compound	symmetry	system	theory	remark	result
ordered Ge1.5Si1.5N4	Pm, No. 6	Ga-for-Ge substitution (site 2 of 3), sublattice concentration 1/6	HSE06 hybrid DFT	-	calculated largest gap near EF 3.866 eV; calculated highest occupied to lowest unoccupied eigenvalue gap 0.000 eV
ordered SrCl1.5I0.5	P-6m2, No. 187	-	r2SCAN meta-GGA	-	calculated density 2.615 g/cc; average distance from each atom to its closest neighbor 2.881 Å; length of lattice vector a 5.022 Å; unit cell dimension c 11.88 Å; average nearest-neighbor distance around Cl (CN = 2) 2.858 Å
MnVC2	P-6m2, No. 187	-	optB88-vdW	-	electronic density of states near the Fermi level (within about 0.4 eV) 0.457 states/eV per atom
TiSSe	P3m1, No. 156	sheet, number of layers: 1	DFT-LDA	-	electronic density of states near the Fermi level (within about 0.2 eV) 0.269 states/eV per atom
ZrNbC2(11-20) slab	R-3m, No. 166	9.6 Å slab	r2SCAN meta-GGA	-	electronic density of states near the Fermi level (within about 0.2 eV) 0.361 states/eV per atom
ordered In0.25Ga0.5Al0.25Sb(11-20) slab	R3m, No. 160	4.4 Å slab	DFT (PBE)	doubtful: it includes the strain energy of another functional's geometry	surface energy σ 0.34 J/m^2
IrNiGeSi	Pmn2_1, No. 31	-	PET-OMat-S (machine-learned potential)	-	lowest optical phonon frequency at Γ (imaginary shown as negative) 83.28 1/cm
SnGe2SeTe2	Cm, No. 8	neutral Ge-on-Sn antisite defect, 24-atom supercell, elemental reference states	DFT (PBE)	doubtful: it includes the strain energy of another functional's geometry	formation energy E_f 0.28 eV
TaWSe4	P-6m2, No. 187	neutral W-on-Se antisite defect (next to 3 W), 24-atom supercell, elemental reference states	PET-MAD-S 1.6 (machine-learned potential)	doubtful: it includes the strain energy of another functional's geometry	formation energy E_f 4.88 eV
MoCoSi	F-43m, No. 216	Ru-for-Co substitution, Ru doping level: 25%	r2SCAN meta-GGA	-	net spin magnetic moment per cell 2.29 Bohr magnetons; maximum spin magnetic moment on a single atom 0.396 Bohr magnetons
ordered Ta0.25Nb0.75N	Pmm2, No. 25	neutral C at an interstitial site, 32-atom host supercell	DFT (PBEsol)	-	calculated highest occupied to lowest unoccupied eigenvalue gap 0.000 eV
GaSe	-	neutral Se vacancy in a sheet, 36-atom host supercell	DFT (PBE)	-	E_vac − E_VBM 5.46 eV
Li2Si(11-20) slab	R-3m, No. 166	6.5 Å slab	DFT (PBEsol)	-	surface energy σ 0.69 J/m^2
beta-PtI2	P21/c	(001) surface, 6.7 Å film	HSE06@PBE	-	calculated Eg 0.86 eV
ordered Mg0.75Cd0.25S	R3m, No. 160	Cu-for-Cd substitution, -1.5% (111) epitaxial strain, dopant fraction 1/4	DFT (PBEsol)	-	substitutional energy 1.72 eV
CsAlBr4(001) slab	Pnma, No. 62	5.1 Å slab	HSE06@PBE	-	calculated Eg (direct) 5.644 eV
IrCuAl4(100) slab	I422, No. 97	12.1 Å slab	DFT (PBE)	-	electron work function 4.25 eV
MoSeTe	Pmma	Bi substituting for Mo (next to 2 Se and 4 Te), 1 in 8	PBE+D3(BJ)	-	length of lattice vector a 13.45 Å; cell parameter along the b axis 3.376 Å; unit cell dimension c 6.044 Å; mean distance between the dopant and its 6 nearest neighbours 2.929 Å; atomic volume change ΔΩ/Ω0 4.428 %
bct Sn(101) slab	I4/mmm, No. 139	11.0 Å slab	DFT (PBE)	doubtful	electronic density of states near the Fermi level (within about 0.2 eV) 0.620 states/eV per atom
PtSn2	-	(111) film, ≈11-Å-thick layer	DFT (PBEsol)	-	electron work function 4.20 eV
BaZrO3(100) slab	I4/mcm, No. 140	6.0 Å slab	rigid-ion Morse (force field)	doubtful	surface energy σ 1.93 J/m^2
Sr2HfPbO6	P4/mmm, No. 123	-	DFT (PBEsol)	-	direction-averaged optical dielectric constant 4.820
MgIr2Si(110) slab	Fm-3m, No. 225	8.4 Å slab	optB88-vdW	-	electronic density of states near the Fermi level (within about 0.2 eV) 0.473 states/eV per atom
ordered InTe0.5Se0.5	Pmn2_1, No. 31	sheet, number of layers: 1	rev-vdW-DF2	-	cleavage energy Ecl 0.24 J/m^2